DFT results

At the r2SCAN+U level, tetragonal AlCrIrO$_6$ (space group P4$_2$nm) shows a mean Bader basin volume V$_{Bader}$ of Al of 3.2 Å3, a mean Bader basin volume V$_{Bader}$ of Cr of 7.1 Å3, a mean Bader basin volume V$_{Bader}$ of Ir of 10.9 Å3 and a mean Bader basin volume V$_{Bader}$ of O of 11.1 Å3.
At the r2SCAN level, trigonal Sr$_2$YS$_3$ (space group P$\bar{3}$m1) shows a mean Bader basin volume V$_{Bader}$ of Sr of 18.5 Å3, a mean Bader basin volume V$_{Bader}$ of Y of 16.0 Å3 and a mean Bader basin volume V$_{Bader}$ of S of 32.1 Å3.
At the r2SCAN+U level, orthorhombic CeNp$_3$O$_8$ (space group Cmmm) shows a mean Bader basin volume V$_{Bader}$ of Ce of 15.0 Å3, a mean Bader basin volume V$_{Bader}$ of Np of 15.5 Å3 and a mean Bader basin volume V$_{Bader}$ of O of 12.4 Å3.
At the r2SCAN+rVV10 level, rhombohedral K$_4$ThPu$_3$Se$_8$ (space group R$\bar{3}$m) shows a mean Bader basin volume V$_{Bader}$ of K of 21.5 Å3, a mean Bader basin volume V$_{Bader}$ of Th of 22.3 Å3, a mean Bader basin volume V$_{Bader}$ of Pu of 22.6 Å3 and a mean Bader basin volume V$_{Bader}$ of Se of 38.8 Å3.
At the r2SCAN level, trigonal MgTiTeO$_6$ (space group P$\bar{3}$1c) shows a mean Bader basin volume V$_{Bader}$ of Mg of 5.2 Å3, a mean Bader basin volume V$_{Bader}$ of Ti of 6.8 Å3, a mean Bader basin volume V$_{Bader}$ of Te of 8.3 Å3 and a mean Bader basin volume V$_{Bader}$ of O of 13.4 Å3.
According to r2SCAN, tetragonal YIrBN (space group P4/nmm) has a mean Bader basin volume V$_{Bader}$ of Y of 13.5 Å3, a mean Bader basin volume V$_{Bader}$ of Ir of 17.5 Å3, a mean Bader basin volume V$_{Bader}$ of B of 4.9 Å3 and a mean Bader basin volume V$_{Bader}$ of N of 15.8 Å3.
According to r2SCAN, Mo2Fe21B6 (space group Fm-3m) has a mean Bader basin volume V$_{Bader}$ of Mo of 14.6 Å3, a mean Bader basin volume V$_{Bader}$ of Fe of 10.6 Å3 and a mean Bader basin volume V$_{Bader}$ of B of 8.7 Å3.
At the r2SCAN level, tetragonal Ni$_{12}$Sn$_3$Te (space group P4/mmm) shows a mean Bader basin volume V$_{Bader}$ of Ni of 11.6 Å3, a mean Bader basin volume V$_{Bader}$ of Sn of 14.8 Å3 and a mean Bader basin volume V$_{Bader}$ of Te of 17.5 Å3.
At the r2SCAN level, cubic MgRuRhSi (space group F$\bar{4}$3m) shows a mean Bader basin volume V$_{Bader}$ of Mg of 4.5 Å3, a mean Bader basin volume V$_{Bader}$ of Ru of 18.1 Å3, a mean Bader basin volume V$_{Bader}$ of Rh of 18.0 Å3 and a mean Bader basin volume V$_{Bader}$ of Si of 11.8 Å3.
According to r2SCAN, monoclinic Cu$_2$Au$_2$Ge (space group C2/m) has a mean Bader basin volume V$_{Bader}$ of Cu of 11.9 Å3, a mean Bader basin volume V$_{Bader}$ of Au of 18.8 Å3 and a mean Bader basin volume V$_{Bader}$ of Ge of 14.2 Å3.
According to r2SCAN+U, cubic Rb$_4$CaMn$_3$F$_{12}$ (space group Im$\bar{3}$m) has a mean Bader basin volume V$_{Bader}$ of Rb of 24.0 Å3, a mean Bader basin volume V$_{Bader}$ of Ca of 11.0 Å3, a mean Bader basin volume V$_{Bader}$ of Mn of 9.8 Å3 and a mean Bader basin volume V$_{Bader}$ of F of 15.0 Å3.
At the r2SCAN+U level, monoclinic LiNiO$_2$ (space group C2/m) shows a mean Bader basin volume V$_{Bader}$ of Li of 2.9 Å3, a mean Bader basin volume V$_{Bader}$ of Ni of 7.4 Å3 and a mean Bader basin volume V$_{Bader}$ of O of 11.6 Å3.
According to r2SCAN, cubic YScPdPt (space group F$\bar{4}$3m) has a mean Bader basin volume V$_{Bader}$ of Y of 14.1 Å3, a mean Bader basin volume V$_{Bader}$ of Sc of 11.2 Å3, a mean Bader basin volume V$_{Bader}$ of Pd of 24.3 Å3 and a mean Bader basin volume V$_{Bader}$ of Pt of 28.6 Å3.
According to r2SCAN, orthorhombic WFePt$_2$ (space group Pmmm) has a mean Bader basin volume V$_{Bader}$ of W of 13.4 Å3, a mean Bader basin volume V$_{Bader}$ of Fe of 10.4 Å3 and a mean Bader basin volume V$_{Bader}$ of Pt of 17.2 Å3.
At the r2SCAN level, tetragonal LaMgCuGa$_2$ (space group I$\bar{4}$m2) shows a mean Bader basin volume V$_{Bader}$ of La of 23.7 Å3, a mean Bader basin volume V$_{Bader}$ of Mg of 6.7 Å3, a mean Bader basin volume V$_{Bader}$ of Cu of 20.1 Å3 and a mean Bader basin volume V$_{Bader}$ of Ga of 25.9 Å3.
At the r2SCAN+rVV10 level, hexagonal CdSe (space group P6$_3$/m) shows a mean Bader basin volume V$_{Bader}$ of Cd of 22.9 Å3 and a mean Bader basin volume V$_{Bader}$ of Se of 37.2 Å3.